DFT results

According to HSE, K₂Ba₇O₁₆ in P-1 has a calculated smallest direct band-gap energy E_g,dir of 3.71 eV, a calculated SOC-corrected band gap of 3.71 eV, a density of 4.73 g/cm³ and an energy relative to competing phases of 23 meV per atom.
According to r²SCAN, BiLa₂Rb₄SbF₁₆ in P1 has an incompressibility of 44 GPa.
At the r2SCAN+rVV10 level, TlInS2 in C2/c shows a density of 5.90 g/cm³, an energy relative to competing phases of 35 meV per atom and a cohesive energy of 3.47 eV/atom.
At the r2SCAN+rVV10 level, Mg4Te3S in Pmm2 shows a density of 3.51 g/cm³, an energy relative to competing phases of 44 meV per atom and a cohesive energy of 3.38 eV/atom.
According to r²SCAN, BeCo₃Si₄ in R-3m has a volume of 11.5 Å3/atom.
According to phonons alone in r2SCAN, at 300 K, Zr₂ScB₂N₂ in R-3m (spin-orbit: if heavy) has a r2SCAN electron-phonon resistivity at 300 K, SOC-corrected where applicable of 12.53 μΩ cm and an electronic mean free path ℓ at T = 300 K from r²SCAN, with any spin–orbit coupling correction included of 15.2 nm.
At the a photodiode's simulation (drift-diffusion, with HSE06's gap and AMSET on r2SCAN's bands) level, BaCd2Zn2Se4S in P-4m2 (wavelength: 355, thickness: 2000, diameter: 80, bias: 5, gap: HSE06, bands: semilocal) shows a photodiode 3 dB bandwidth of 4.59 GHz, a QE (λ = 355 nm) of 100 %, a product of 3 dB bandwidth and QE of 4.59 GHz and a saturation current density J_sat of 332.6 A/cm².
At the r2SCAN+rVV10 level, Zr₂O₃ in Pnma shows a density of 6.91 g/cm³ and a cohesive energy of 7.54 eV/atom.
At the HSE level, GaPON₂ in C2/m shows a formation energy from the elements of -0.90 eV/atom.
At the r²SCAN level, MgThAsN in P3m1 shows a formation energy from the elements of -1.38 eV/atom.
According to r2SCAN+rVV10, a (103)-oriented surface of SrKP in P4/nmm has a surface energy γ of 0.45 J/m^2.
According to Boltzmann equation in PET-OMAD, on a structure that the potential relaxed and DFT didn't, ZnTeO3 in Pbca (temperature: 300) has an isotropic average of the lattice thermal conductivity κ_l at 300 K from MLP-based BTE calculations of 1.44 W/(m·K), a MLIP-BTE lattice thermal conductivity κ_L in the best-conducting direction at 300 K of 1.92 W/(m·K), a MLIP-BTE phonon thermal conductivity at 300 K, minimised over all directions of 0.99 W/(m·K), a lattice thermal conductivity anisotropy ratio κ_max/κ_min at 300 K (BTE, machine-learned potential) of 1.95, an orientation-averaged phonon thermal conductivity at 300 K excluding phonon-isotope scattering (BTE with MLIP force constants) of 1.44 W/(m·K) and a mode-averaged relative phonon linewidth ⟨Γ/ω⟩ (MLFF + BTE, 300 K) of 4.66 %.